{"formula": "Ac2O3 (actinium oxide)", "sg": "#63", "case": "temperature: 300", "xc": "Boltzmann equation in r2SCAN", "average κ_L (r2SCAN, 300 K) [W/m-K]": 1.99, "lattice thermal conductivity along the least conductive direction at room temperature (BTE, r2SCAN) [W/m-K]": 1.50, "ratio of maximum to minimum directional lattice thermal conductivity at room temperature from the Boltzmann transport equation with the r2SCAN functional": 1.70, "mean relative phonon linewidth at room temperature (BTE, r2SCAN) [%]": 4.09, "r2SCAN BTE coherent share of κ_lat at room temperature [%]": 20.70}
{"formula": "Y3Pd7Au2", "sg": "#123", "xc": "r2SCAN+rVV10", "magnetization M [μB/atom]": 0.00}
{"formula": "BeIn2Te4", "sg": "#82", "xc": "r2SCAN", "magnetization M [μB/atom]": 0.00}
{"formula": "SiO2", "sg": "P21", "xc": "r2SCAN", "shear elastic modulus [GPa]": 47, "Young's modulus [GPa]": 111, "measured": "SiO2 (amorphous): shear modulus = 30 GPa (288 K, fibre), Young's modulus = 73 GPa (bulk)"}